Simulation summary

At the DFT-r2SCAN level, intermetallic Au2Cu (space group P-62m) shows a density of states within about 0.2 eV of the Fermi level of 0.272 states/eV per atom.
At the DFT-r2SCAN level, the (100) surface of NbIr2Cu (space group I4/mmm) (3.9 Å film) shows a density of states within about 0.2 eV of the Fermi level of 0.929 states/eV per atom.
According to SCAN+rVV10, a (001)-oriented surface of LaFeSi2 (lanthanum iron silicide) (space group Cmcm) (10.0 Å thick) has a density of states within about 0.2 eV of the Fermi level of 0.519 states/eV per atom, a spin polarisation near the Fermi level of -22.49 % and a largest spin moment on one atom of 2.094 μB.
At the DFT-HSE06 level, a (110)-oriented surface of intermetallic CoPt2Ni (space group Pmm2) (6.5 Å thick) (remark: doubtful: the cells may be in different spin or electronic states, so their differences needn't come from the stated change) shows a density of states within about 0.2 eV of the Fermi level of 0.327 states/eV per atom, a spin polarisation near the Fermi level of -17.53 % and a largest spin moment on one atom of 2.506 μB.
At the DFT-r2SCAN level, a (10-10)-oriented surface of MgLaIr2Ge2 (magnesium lanthanum iridium germanide) (space group P-3m1) (11.2 Å thick) (remark: doubtful) shows a density of states within about 0.2 eV of the Fermi level of 0.586 states/eV per atom.
At the HSE12s+SOC level, a (001)-oriented surface of InTeS (space group Cmcm) (14.2 Å thick) shows a density of states within about 0.2 eV of the Fermi level of 0.266 states/eV per atom.
At the DFT-PBEsol level, a (110)-oriented surface of intermetallic TiTa4Mn5 (space group P4/mmm) (4.3 Å thick) shows a density of states within about 0.2 eV of the Fermi level of 1.377 states/eV per atom, a spin polarisation near the Fermi level of -37.94 % and a largest spin moment on one atom of 1.732 μB.
According to DFT-PBEsol, a (110)-oriented surface of MnRhCoSi (manganese rhodium cobalt silicide) (space group F-43m) (4.1 Å thick) has a density of states within about 0.2 eV of the Fermi level of 0.756 states/eV per atom, a spin polarisation near the Fermi level of 3.55 % and a largest spin moment on one atom of 3.615 μB.
At the HISS level, the (100) surface of ZrTaSi (space group P4/nmm) (9.5 Å film) shows a density of states within about 0.2 eV of the Fermi level of 0.635 states/eV per atom.
According to DFT-HSE06, the (110) surface of SrMg4 (space group I4/m) (10.2 Å film) has a density of states within about 0.2 eV of the Fermi level of 0.660 states/eV per atom.
At the BEEF-vdW level, the (110) surface of FeRhAl2 (space group P4/mmm) (8.2 Å film) shows a density of states within about 0.2 eV of the Fermi level of 0.637 states/eV per atom, a spin polarisation near the Fermi level of -32.01 % and a largest spin moment on one atom of 2.147 μB.
According to rMS-RPBEl, a (100)-oriented surface of La2Al2Ge (lanthanum aluminum germanide) (space group Cmcm) (6.1 Å thick) (remark: doubtful: the cells may differ in a second way, such as a distortion that only some of them made, so their differences needn't come from the stated change) has a density of states within about 0.2 eV of the Fermi level of 0.614 states/eV per atom.
According to DFT (LDA), a (11-20)-oriented surface of intermetallic Ni2AgCuIn2 (space group P3m1) (6.5 Å thick) has a density of states within about 0.2 eV of the Fermi level of 0.583 states/eV per atom.
At the DFT-PBEsol level, a (101)-oriented surface of intermetallic Nb4Sn3 (space group I4/mmm) (10.6 Å thick) shows a density of states within about 0.2 eV of the Fermi level of 0.757 states/eV per atom.
According to DFT-r2SCAN, a (100)-oriented film of intermetallic Ni2InSn2 (approximately 9 Å in thickness, {100}-oriented in the parent tetragonal frame, silicon in place of the outermost tin) has a density of states within about 0.2 eV of the Fermi level of 0.501 states/eV per atom.
According to HISS, CaPdNiP2 (calcium palladium nickel phosphide) (space group I-4m2) has a density of states within about 0.2 eV of the Fermi level of 0.300 states/eV per atom.
At the DFT-r2SCAN level, the (101) surface of Hf4InSn (space group P4/mcc) (8.6 Å film) shows a density of states within about 0.2 eV of the Fermi level of 0.746 states/eV per atom.
According to DFT-HSE06, intermetallic Ta2W3 (space group R-3m) has a density of states within about 0.2 eV of the Fermi level of 0.354 states/eV per atom.
According to DFT-r2SCAN, a (100)-oriented surface of Rh4Zn3Sb (rhodium zinc antimonide) (space group I4/mmm) (10.8 Å thick) has a density of states within about 0.2 eV of the Fermi level of 0.439 states/eV per atom.
According to DFT-PBEsol, a (110) film of ScZrPtPd (about 9 Å thick, with Cu for the outermost Pd) has a density of states within about 0.2 eV of the Fermi level of 0.895 states/eV per atom.
At the DFT-HSE06 level, intermetallic Co2Al3 (space group R-3m) shows a density of states within about 0.2 eV of the Fermi level of 0.355 states/eV per atom, a spin polarisation near the Fermi level of -32.14 % and a largest spin moment on one atom of 1.729 μB.
According to vdW-DF-C09, a (001)-oriented surface of Ti2Te (titanium telluride) (space group C2/m) (9.4 Å thick) (remark: doubtful: the average over energy may be far from the value at the Fermi level itself, and can even change the other way) has a density of states within about 0.2 eV of the Fermi level of 1.162 states/eV per atom.
At the r²SCAN+SOC level, a (001)-oriented surface of intermetallic Zr2Sn (space group Pnma) (9.1 Å thick) shows a density of states within about 0.2 eV of the Fermi level of 1.006 states/eV per atom.
At the r²SCAN+SOC level, Cu8Ge (copper germanide) (space group I4/mmm) shows a density of states within about 0.2 eV of the Fermi level of 0.275 states/eV per atom.
At the DFT (LDA) level, intermetallic Co3AgCu3 (space group R3m) shows a density of states within about 0.2 eV of the Fermi level of 0.731 states/eV per atom, a spin polarisation near the Fermi level of -56.76 % and a largest spin moment on one atom of 1.639 μB.
According to DFT-HSE06, a (001)-oriented surface of intermetallic CaIn3Bi2 (space group C2/c) (17.9 Å thick) (remark: doubtful: the cells may differ in a second way, such as a distortion that only some of them made, so their differences needn't come from the stated change) has a density of states within about 0.2 eV of the Fermi level of 0.371 states/eV per atom.
According to DFT-r2SCAN, TiCoGe (space group P63mc) has a density of states within about 0.2 eV of the Fermi level of 0.880 states/eV per atom.
According to WC, a (110)-oriented surface of intermetallic Au4Ag5 (space group I4/mmm) (6.1 Å thick) (remark: doubtful: the k-mesh, or the interpolation on it, may be too coarse) has a density of states within about 0.2 eV of the Fermi level of 0.324 states/eV per atom.
At the WC level, a (110)-oriented surface of intermetallic Sr4CaZn (space group P4/mmm) (11.1 Å thick) (remark: doubtful) shows a density of states within about 0.2 eV of the Fermi level of 1.147 states/eV per atom.
According to DFT-PBEsol, a (11-20)-oriented surface of intermetallic Co4ZnGa3 (space group R-3m) (6.0 Å thick) has a density of states within about 0.2 eV of the Fermi level of 1.118 states/eV per atom and a largest spin moment on one atom of 0.426 μB.
According to DFT (LDA), a (0001)-oriented film of Fe2Co2Ge (iron cobalt germanide) (thickness ≈ 12 Å, indices referred to the ordered cell, Mn substituted for the outermost Fe) has a density of states within about 0.2 eV of the Fermi level of 0.758 states/eV per atom, a spin polarisation near the Fermi level of -12.70 % and a largest spin moment on one atom of 3.382 μB.
According to DFT-HSE06, a (11-20)-oriented film of TiMoC (titanium molybdenum carbide) (t ≈ 8 Å, outermost Ti atoms replaced with Zr) has a density of states within about 0.2 eV of the Fermi level of 0.429 states/eV per atom.